Calculated properties

We ran DFT (r2SCAN) on trigonal Ca2YN2 (P-3m1, no. 164) (wavelength: 633, thickness: 10) and found that its colour coordinate b* is -3, its chroma is 6, its flat-surface solar absorptance is 72 %, its luminous transmittance in daylight (10 nm film) is 66 %, its hyperbolic bandwidth is 0.81 eV and its polarization-dependent reflectance difference (633 nm) is 10 points.